When *AlI → *Al + *I on the mixed Al/Ir-terminated IrAl(110) surface is calculated with harmonic transition-state theory on rev-vdW-DF2 (remark: this method missed its lab check on barriers), the log10 of the forward rate constant in s⁻¹ (200 °C) is 6.2, the log10 of the forward rate constant in s⁻¹ (300 °C) is 7.2, the log10 of the forward rate constant in s⁻¹ (400 °C) is 8.0, the log10 of the backward rate constant in s⁻¹ (300 °C, per site at unit coverages) is 9.2 and the log10 of the reaction probability per collision from the gas (300 °C) is 0.0. When BBB* dissociation to B2* + B* on the RhAl(110) surface exposing both Al and Rh is calculated with harmonic transition-state theory on rev-vdW-DF2 (remark: this method missed its lab check on barriers; the barrier may be too low, as DFT didn't follow the whole path), the log10 of the forward rate constant in s⁻¹ (200 °C) is 0.4, the log10 of the forward rate constant in s⁻¹ (300 °C) is 2.6, the log10 of the forward rate constant in s⁻¹ (400 °C) is 4.1 and the log10 of the backward rate constant in s⁻¹ (300 °C, per site at unit coverages) is 7.2. When the dissociation of cyclo[CH(SiCl)CHCHCHCH]* into cyclo[CH(Si)CHCHCHCH]* and Cl* on the Si-terminated IrSi(011) surface (axes b < a < c) is calculated with harmonic transition-state theory on RPBE//rev-vdW-DF2 (remark: the saddle is mainly another motion than the bond's breaking), the log10 of the forward rate constant in s⁻¹ (200 °C) is 8.7, the log10 of the forward rate constant in s⁻¹ (300 °C) is 9.6, the log10 of the forward rate constant in s⁻¹ (400 °C) is 10.2 and the log10 of the backward rate constant in s⁻¹ (300 °C, per site at unit coverages) is 6.0. We ran harmonic transition-state theory on optB88-vdW//rev-vdW-DF2 on the loss of one H atom from adsorbed NH3 to the Ru(0001) surface, leaving NH2* and H*, at a CH precoverage of 9.8 per nm² (periodic surface cell of 1.02 square nanometres) (remark: the same calculation in rev-vdW-DF2 missed its lab check on clean surfaces' barriers; the barrier may be too high, as the path starts above the reactants' lowest state) and found that its log10 of the forward rate constant in s⁻¹ (200 °C) is 0.3, its log10 of the forward rate constant in s⁻¹ (300 °C) is 2.4, its log10 of the forward rate constant in s⁻¹ (400 °C) is 3.9 and its log10 of the backward rate constant in s⁻¹ (300 °C, per site at unit coverages) is 1.7. We ran harmonic transition-state theory on r²SCAN+rVV10//rev-vdW-DF2 on the reaction Pt(MeCp)(CH3)3* → Pt(MeCp)(CH3)2* + CH3* on Si-terminated PtSi(011) (axes b < a < c) precovered with 3.8 N(CH3)2 per nm² (periodic surface cell of 1.58 square nanometres) (remark: the same calculation in rev-vdW-DF2 missed its lab check on clean surfaces' barriers; may be too fast, as any rise to the separated fragments isn't counted) and found that its log10 of the forward rate constant in s⁻¹ (200 °C) is 7.4, its log10 of the forward rate constant in s⁻¹ (300 °C) is 8.3, its log10 of the forward rate constant in s⁻¹ (400 °C) is 8.9 and its log10 of the reaction probability per collision from the gas (300 °C, if the layer doesn't block it) is -5.1. When CH2CHCHC_ads → CHCHCHC_ads + H_ads on aluminum-terminated theta-phase CuAl2(001) is calculated with harmonic transition-state theory on RPBE//rev-vdW-DF2, the log10 of the forward rate constant in s⁻¹ (200 °C) is -0.1, the log10 of the forward rate constant in s⁻¹ (300 °C) is 2.2, the log10 of the forward rate constant in s⁻¹ (400 °C) is 3.9 and the log10 of the backward rate constant in s⁻¹ (300 °C, per site at unit coverages) is 8.4. When the reaction CHCHCHCHC* → CHCHCHC* + CH* on Ru/Si-terminated CsCl-type RuSi(110) is calculated with harmonic transition-state theory on RPBE//rev-vdW-DF2 (remark: the surface itself rearranges), the log10 of the forward rate constant in s⁻¹ (200 °C) is -1.2, the log10 of the forward rate constant in s⁻¹ (300 °C) is 1.2 and the log10 of the forward rate constant in s⁻¹ (400 °C) is 2.9. When the surface step AlH(CH3)2* + ScI3* → AlH(CH3)2I* + ScI2* on the Al/Sc-terminated (111) face of Al3Sc is calculated with harmonic transition-state theory on r²SCAN+rVV10//rev-vdW-DF2 (remark: the same calculation in rev-vdW-DF2 missed its lab check on barriers; the saddle is only one stage's, and another may be higher; DFT didn't follow the whole path), the log10 of the forward rate constant in s⁻¹ (200 °C, per site at unit coverages) is 2.1, the log10 of the forward rate constant in s⁻¹ (300 °C, per site at unit coverages) is 4.1, the log10 of the forward rate constant in s⁻¹ (400 °C, per site at unit coverages) is 5.5 and the log10 of the backward rate constant in s⁻¹ (300 °C, per site at unit coverages) is 13.1. When the reaction Ir(C2H4)2(Cp)* + H* → Ir(C2H4)2* + CpH* on Ir(111) is calculated with harmonic transition-state theory on r²SCAN+rVV10//rev-vdW-DF2 (remark: the same calculation in rev-vdW-DF2 missed its lab check on barriers; the path may rise further; only an estimate, as no saddle converged), the log10 of the forward rate constant in s⁻¹ (200 °C, per site at unit coverages) is 0.9, the log10 of the forward rate constant in s⁻¹ (300 °C, per site at unit coverages) is 3.1, the log10 of the forward rate constant in s⁻¹ (400 °C, per site at unit coverages) is 4.6 and the log10 of the backward rate constant in s⁻¹ (300 °C, per site at unit coverages) is -19.0. We ran harmonic transition-state theory on RPBE//rev-vdW-DF2 on the reaction Al(CH3)3I* → Al(CH3)3* + I* on Mo(110) (remark: an adsorbate has partly split; a pose with a barely broken bond is lower; further bonds break past the saddle) and found that its log10 of the forward rate constant in s⁻¹ (200 °C) is 12.1, its log10 of the forward rate constant in s⁻¹ (300 °C) is 12.3 and its log10 of the forward rate constant in s⁻¹ (400 °C) is 12.4. When the reaction Ti(N(CH3)2)CpN* + H* → TiCpN* + HN(CH3)2* on N/Ti-terminated TiN(100) is calculated with harmonic transition-state theory on r²SCAN+rVV10//rev-vdW-DF2 (remark: the same calculation in rev-vdW-DF2 missed its lab check on barriers; the saddle is only one stage's, and another may be higher; DFT didn't follow the whole path), the log10 of the forward rate constant in s⁻¹ (200 °C, per site at unit coverages) is -3.3, the log10 of the forward rate constant in s⁻¹ (300 °C, per site at unit coverages) is -0.1 and the log10 of the forward rate constant in s⁻¹ (400 °C, per site at unit coverages) is 2.2. When the reaction SiN(C(CH3)(NCH3))(CH3)* → Me-amd* + Si* on Si-terminated CoSi2(111) (Me-amd: N,N'-dimethylacetamidinate) is calculated with harmonic transition-state theory on r²SCAN+rVV10//rev-vdW-DF2 (remark: the same calculation in rev-vdW-DF2 missed its lab check on barriers), the log10 of the forward rate constant in s⁻¹ (200 °C) is -7.7, the log10 of the forward rate constant in s⁻¹ (300 °C) is -3.8, the log10 of the forward rate constant in s⁻¹ (400 °C) is -1.2 and the log10 of the backward rate constant in s⁻¹ (300 °C, per site at unit coverages) is 0.5. We ran harmonic transition-state theory on optB88-vdW//rev-vdW-DF2 on the loss of one O atom from adsorbed HCOOH to the W(110) surface, leaving CHOH* and O* (remark: the same calculation in rev-vdW-DF2 missed its lab check on barriers) and found that its log10 of the forward rate constant in s⁻¹ (200 °C) is 9.8, its log10 of the forward rate constant in s⁻¹ (300 °C) is 10.4, its log10 of the forward rate constant in s⁻¹ (400 °C) is 10.9, its log10 of the backward rate constant in s⁻¹ (300 °C, per site at unit coverages) is -1.2 and its log10 of the reaction probability per collision from the gas (300 °C) is 0.0. We ran harmonic transition-state theory on rev-vdW-DF2 on the reaction CFO* → CO* + F* on Co(0001) (remark: this method missed its lab check on barriers) and found that its log10 of the forward rate constant in s⁻¹ (200 °C) is 10.8, its log10 of the forward rate constant in s⁻¹ (300 °C) is 11.2, its log10 of the forward rate constant in s⁻¹ (400 °C) is 11.5 and its log10 of the backward rate constant in s⁻¹ (300 °C, per site at unit coverages) is -1.3. When the reaction H2* → 2 H* on Al-terminated RuAl(100) precovered with 1.9 tmm per nm² (1.07 nm² cell, tmm: trimethylenemethane) is calculated with harmonic transition-state theory on optB88-vdW//rev-vdW-DF2 (remark: the same calculation in rev-vdW-DF2 missed its lab check on clean surfaces' barriers), the log10 of the forward rate constant in s⁻¹ (200 °C) is 1.6, the log10 of the forward rate constant in s⁻¹ (300 °C) is 3.1, the log10 of the forward rate constant in s⁻¹ (400 °C) is 4.0, the log10 of the backward rate constant in s⁻¹ (300 °C, per site at unit coverages) is 2.2 and the log10 of the reaction probability per collision from the gas (300 °C, if the layer doesn't block it) is -8.5. We ran harmonic transition-state theory on r²SCAN+rVV10//rev-vdW-DF2 on CHOH* → CH* + OH* on Si-terminated RhSi(011) (MnP-type, b < a < c) (remark: the same calculation in rev-vdW-DF2 missed its lab check on barriers) and found that its log10 of the forward rate constant in s⁻¹ (200 °C) is 7.9, its log10 of the forward rate constant in s⁻¹ (300 °C) is 8.7, its log10 of the forward rate constant in s⁻¹ (400 °C) is 9.3 and its log10 of the backward rate constant in s⁻¹ (300 °C, per site at unit coverages) is -0.5.